Simulation summary

DFT-r2SCAN predicts that AuCr2C (P6_3/mmc) has a compression modulus of 141 GPa.
DFT-r2SCAN predicts that Pt3Ta (Pm-3m) has a heat of formation of -0.6 eV atom⁻¹.
DFT-r2SCAN gives Be4AlHC2O (P63mc) a heat of formation of -0.7 eV atom⁻¹.
DFT-r2SCAN gives AlAgV2 (P4/nmm) an average volume per atom of 15 Å³/atom.
r2SCAN+rVV10 predicts that Ir2OS3 (P2/m) (remark: the magnetic order is undecided) has a max. atomic moment of 0.21 μB, a magnetization of 0.03 T, an abs(P(E_F)) of 45 % and an energy by which FM order is favored over the best competing order of 0.0 meV per magnetic atom.
r2SCAN+rVV10 gives Zn2AlO6As (Pma2) an average volume per atom of 10 Å³/atom.
DFT-r2SCAN gives Mn2Ti5N8 (I4/mmm) a max. atomic moment of 3.22 μB, a magnetization of 0.56 T, an abs(P(E_F)) of 8 % and an energy by which FM order is favored over the best competing order of 41 meV per magnetic atom.
DFT-r2SCAN gives the (001) facet of TaRuNa2O6 (P2_1/c) (remark: perhaps lowered by a distortion) a γ_surf of 1.2 J m-2.